First-principles data

At the LDA on r2SCAN+rVV10 geometries level, a free-standing (001) film of 6 cation layers cut from polar orthorhombic (Pca21) HfO2 (polar axis c, with 1 × (Cl⁻ added on the positive face and H⁺ added on the negative face) per 26 Å² cell) (remark: not checked against measurements) shows an E_surf (mean of both faces, relative to the crystal and free HCl at 0 K) of 1.3 J m-2, an excess energy over the bulk monoclinic (P21/c) polymorph and free HCl molecules at 0 K of 401.4 meV per cation and an E_rel of the parent crystal (reference: bulk monoclinic P21/c) of 48.6 meV per cation. According to r2SCAN on r2SCAN+rVV10 geometries, a freestanding (111)-oriented ZrO₂ thin film 2 cation layers thick, cut from the ferroelectric orthorhombic Pca2_1 phase (polar axis [001], positive face: F⁻ added, negative face: O → F, 1 each per 46 Å²) (remark: not checked against measurements) has an E_surf (mean of both faces, relative to the crystal and free HF and H2O at 0 K) of 0.8 J m-2, a relative energy (references: monoclinic P21/c bulk, free HF and free H₂O, 0 K) of 590.4 meV per cation, an E_rel of the parent crystal (reference: bulk monoclinic P21/c) of 50.0 meV per cation, a ΔE per added surface charge pair vs. the bare slab (HF consumed, H₂O released, ΔE < 0 is favorable) of -2.703 eV and a vacuum level step across the film (positive-polarization side minus negative-polarization side) of 0.57 eV. At the PBEsol on r2SCAN+rVV10 geometries level, an unsupported (101) nanosheet comprising 3 cationic layers of t-Hf₀.₅Zr₀.₅O₂ (P42/nmc) (indices defined for lattice constants 3.6, 3.6, 5.2 Å, hafnium and zirconium occupying alternate planes, double-sided adsorption with 4 H₂O per side in a 45 Å² cell) (remark: the same calculation in r2SCAN+rVV10 missed its lab check; it may have no barrier to the lower form; only metastable) shows an E_surf (mean of both faces, relative to the crystal and free H2O at 0 K) of -0.3 J m-2 and a binding energy per adsorbed H₂O relative to the pristine film (negative for favorable binding) of -1.094 eV. At the HSE06 on r2SCAN+rVV10 geometries level, a free-standing (112) film of 3 cation layers cut from anatase (I41/amd) TiO2 (bare) (remark: not checked against measurements) shows an E_surf (mean of both faces) of 0.8 J m-2 and an absolute value of the vacuum-level discontinuity across the film of 0.00 eV. According to r2SCAN on r2SCAN+rVV10 geometries, a free-standing (0001) film of 4 cation layers cut from α (corundum, R-3c) Al2O3 (indexed on a 4.8 × 4.8 × 13.0 Å cell, bare) (remark: not checked against measurements) has an E_surf (mean of both faces) of 1.9 J m-2, an energy relative to the bulk α (corundum, R-3c) phase of 586.0 meV per cation and an absolute value of the vacuum-level discontinuity across the film of 0.00 eV. At the rev-vdW-DF2 level, the (02-21) surface of Ni2Al3 (P-3m1) (outer planes as cut: Ni/Ni/Al/Al2 at depths of 0.0/0.1/0.8/0.9 Å, axes: 4.0 × 4.0 × 4.9 Å) (remark: not checked against measurements) shows an E_surf (at mid-range chemical potentials) of 2.5 J m-2, an E_surf (Al-poor limit) of 2.4 J m-2 and an E_surf (Al-rich limit) of 2.6 J m-2. According to optB88-vdW//rev-vdW-DF2, the orthorhombic ScSi(131) surface (Cmcm) (outer planes as cut: Sc/Si/Si/Sc at depths of 0.0/0.3/0.4/0.7 Å, axes: 4.0 × 9.9 × 3.7 Å) (remark: not checked against measurements) has an E_surf of 1.6 J m-2. At the RPBE//rev-vdW-DF2 level, the (001) surface of Al3Ta (I4/mmm) (outer planes as cut: AlTa/Al2/AlTa/Al2 at depths of 0.0/2.1/4.3/6.4 Å, axes: 3.8 × 3.8 × 8.6 Å) (remark: not checked against measurements) shows an E_surf (at mid-range chemical potentials) of 2.2 J m-2.